formula & space group & case & functional & remark & result \\
\hline
gaseous phosphoryl chloride (POCl3) & - & P atom (bonded to O and 3 Cl), isolated molecule & r2SCAN ΔSCF on r2SCAN+rVV10 geometries & - & P 2p3/2 ionization potential (IP, relative to vacuum, aligned to one experimental line) 141.01 eV; P 2p3/2 CLS relative to P coordinated to 3 H in an isolated PH3 molecule 3.97 eV; P 2p3/2 initial-state shift vs. P bound to 3 H in PH3(g) 4.55 eV; P 2p3/2 final-state shift (screening part only) vs. P bonded to 3 H in PH3(g) -0.58 eV \\
gas-phase reaction Ge(OEt)4 + HF → GeF(OEt)3 + EtOH & - & - & r2SCAN-D4//PBE0-D3(BJ) & not checked against measurements & ΔrH(298 K) -24.9 kJ/mol \\
orthorhombic disilicon dinitride oxide & Cmc21 & substitutional As on the O site (As_{O}) & r2SCAN with HSE06 band edges & this method missed its lab check & max. stable charge state q 3 e; lowest stable charge state -1 e \\
gold interstitial in amorphous Ti42C17N41 & - & relaxed from the largest voids, mean over sites & r2SCAN & a learned potential made the glass & Bader charge of Au at the transition state of the easiest hop -0.21 e; volume of the Bader basin of Au at the easiest hop's saddle 23.1 Å³; Au magnetic moment at the saddle point of the easiest hop 0.0 μB; Au nearest-neighbor distance in the transition state of the easiest hop 2.23 Å \\
amorphous Ta2O5 with 4.7 OH per nm² & - & (2,4-dimethylpentadienyl)(ethylcyclopentadienyl)ruthenium adsorbed, 1.27 nm² cell & HSE06-D3(BJ)//r2SCAN+rVV10 & not checked against measurements; one patch of a glass that a learned potential made; the slab has a lower form & E_ads of the molecule (negative = bound) -1.68 eV \\
ionizing electron–ZnCl2(NH3) collision in the gas phase that yields the ZnCl2 cation, a neutral NH3 fragment and 2 free electrons & - & - & r2SCAN-D4//ωB97X-D3(BJ) & not checked against measurements & thermochemical threshold at 0 K 12.13 eV \\
the gas-phase ion-pair formation e⁻ + Rh(MeCp)(CO)2 → Rh(CO)2⁺ + MeCp⁻ + e⁻ & - & - & PBE0-D3(BJ)//ωB97X-D3(BJ) & not checked against measurements; a ground state's spin is unsure & thermochemical threshold at 0 K 9.95 eV \\
a-InZnO (In:Zn = 5:1) & - & In atom (bonded to 5 O; 2.80 Å from the defect) at an O vacancy holding one H (charge +1; as H on metal; the missing O was bonded to 4 In; nearest metals In at 2.0 Å, In at 2.2 Å, In at 2.8 Å, In at 3.0 Å and In at 3.6 Å) & LAK on r2SCAN geometries & such values missed their lab check, which had only other elements; a learned potential made the glass & ¹¹⁵In quadrupolar coupling constant C_Q -432 MHz \\